According to r2SCAN, the (2 0 1) surface plane of InSnSbO6 (P4_2nm, No. 102) (remark: may be polar) has an E_surf of 1.62 J/m2.

At the r2SCAN level, the (2 0 -1) surface plane of Al3BS6 (Pc, No. 7) shows an E_surf of 0.50 J/m2.

According to PBEsol, the (1 0 0) surface plane of Ba2Pd (P4/mmm, No. 123) has an E_surf of 0.54 J/m2.

According to r2SCAN+rVV10, the (011) surface of Rb2SnCl2F2 (Pnma) has an E_surf of 0.17 J/m2.

At the r2SCAN level, the (10-10) surface plane of NH4Ga4F12 (P3m1, No. 156) (remark: perhaps lowered by a distortion) shows an E_surf of 0.18 J/m2.

According to r2SCAN, the (103) surface of MgZnSb4 (P41) (remark: may be polar) has an E_surf of 0.46 J/m2.

According to r2SCAN+rVV10, the (1 0 0) surface plane of La2Bi12O14(TeO3)4TeSe2 (Fmm2, No. 42) has an E_surf of 0.29 J/m2.

According to r2SCAN, the (111) surface of RhPO4 (Cmcm) has an E_surf of 1.34 J/m2.

At the r2SCAN level, the (0001) surface plane of ordered Hf0.5Ti0.5B2 (P6/mmm, No. 191) shows an E_surf of 4.13 J/m2.

According to r2SCAN+rVV10, the (111) surface of PH4Br (P4/nmm) has an E_surf of 0.26 J/m2.

At the r2SCAN level, the (1 1 0) surface plane of Ca7Pd3O12 (C2, No. 5) (remark: may be polar) shows an E_surf of 1.27 J/m2.

At the r2SCAN+rVV10 level, the (2 0 -3) surface plane of RuN3Cl2 (C2/m, No. 12) shows an E_surf of 0.10 J/m2.